Q: What does HSE06 give for Li4Ge (P213)?
A: The computed least direct gap is 0.83 eV and the computed band gap with spin-orbit coupling is 0.43 eV.

Q: What does r2SCAN give for ZrRhGe (#62)?
A: The volume is 16.7 Å³ per atom.

Q: What does r2SCAN give for NdMoReO8 (P21/c)?
A: The electron mass (at 18° from [10−1]) is 2.8 m_e, the electron mass (along b) is 3.8 m_e and the electron mass (at 24° from [101]) is 8.2 m_e.

Task: estimate the r2SCAN result for Mg3Ag4 (R-3).
Answer: mean Bader charge (Mg) 1.56 e and mean Bader charge (Ag) -1.17 e

Task: estimate the r2SCAN+rVV10 result for Ba3Au3P2 (Cmcm).
Answer: states at the Fermi level 0.31 per eV per atom

Task: estimate the r2SCAN+U shifted to the HSE06 gap result for KSnMoF₆ (#143).
Answer: refractive index at 589 nm (across c) 1.76 and refractive index at 589 nm (along c) 1.68

Q: What does r2SCAN+U give for MgNiMnF6 (P-31c)?
A: The other spins edge below the valence band top is 1.52 eV and the other spins edge above the conduction band bottom is 0.67 eV.

Q: What does r2SCAN give for V₄C₃ (#65)?
A: The mean interband ε2 from 800 to 2500 nm is 37.

Q: What does r2SCAN+rVV10 give for C₂H₅ClN₄ (#14)?
A: The electron effective mass is 8.50 electron masses.

Q: What does HSE06 give for Ag₂HgSeCl₂ (#36)?
A: The computed band gap is 2.24 eV.

Task: estimate the r2SCAN+U result for CuCoAs₂O₇ (#1).
Answer: mean Bader basin volume (Cu) 10.3 Å³, mean Bader basin volume (Co) 9.4 Å³, mean Bader basin volume (As) 7.5 Å³ and mean Bader basin volume (O) 13.9 Å³

Q: What does r2SCAN+U give for CrWF₆ (#148)?
A: The energy above hull is 0.0 meV/atom and the density is 5.62 g/cm³.

Task: estimate the r2SCAN result for TiCuB (Cmcm).
Answer: resistivity times mean free path along worst axis 48.8 ×10⁻¹⁶ Ω m²

Q: What does r2SCAN+U give for SrFe₂F₆ (#12)?
A: The mean Bader basin volume (Sr) is 17.7 Å³, the mean Bader basin volume (Fe) is 9.7 Å³ and the mean Bader basin volume (F) is 15.9 Å³.

Task: estimate the r2SCAN result for Ta₂Ni₃Si (#166).
Answer: mean Bader basin volume (Ta) 14.2 Å³, mean Bader basin volume (Ni) 12.0 Å³ and mean Bader basin volume (Si) 12.7 Å³

Task: estimate the r2SCAN+rVV10 result for NbP2Se8 (P-4n2).
Answer: electron effective mass 2.20 electron masses